Simulation summary

| compound | symmetry | system | theory | result |
|---|---|---|---|---|
| NaAgZnSnS4 | I-4 | +3% biaxial strain in the (100) plane, other dimensions held | r2SCAN meta-GGA | energy relative to the unstrained cell 13.44 meV/atom; mean in-plane stress, positive in tension 2.891 GPa |
| delafossite AgInO2 | R-3m | +3.6% shear strain between [11-20] and [0001] | SevenNet-l3i5 (machine-learned potential) | energy relative to the unstrained cell 0.700 meV/atom; shear stress 0.402 GPa |
| RhV7 | I4/mmm, no. 139 | -2% biaxial strain in the (001) plane | DFT (PBEsol) | energy relative to the unstrained cell 12.14 meV/atom; mean in-plane stress, positive in tension -7.981 GPa |
| AsP3Pd2Sr | Imm2, no. 44 | +0.8% biaxial strain in the (010) plane | PET-OMat-S (machine-learned potential) | energy relative to the unstrained cell 1.092 meV/atom; mean in-plane stress, positive in tension 1.043 GPa |
| Li2ZnTi3O8 | P213 | -0.8% biaxial strain in the (001) plane | DFT (PBEsol) | energy relative to the unstrained cell 0.729 meV/atom; mean in-plane stress, positive in tension -1.423 GPa |
| Cu2ZnGeTe4 | Ama2 | -0.75% uniaxial strain along [010] | DFT (PBEsol) | energy relative to the unstrained cell 0.341 meV/atom; uniaxial stress, positive in tension -0.519 GPa |
| Sc2OS2 | P4/nmm | +2.4% biaxial strain in the (001) plane | SevenNet-0 (machine-learned potential) | energy relative to the unstrained cell 11.14 meV/atom; mean in-plane stress, positive in tension 4.108 GPa |
| Be4Cd2Se3Te3 | P3m1, no. 156 | +0.8% biaxial strain in the (0001) plane | r2SCAN meta-GGA | energy relative to the unstrained cell 0.910 meV/atom; mean in-plane stress, positive in tension 0.851 GPa |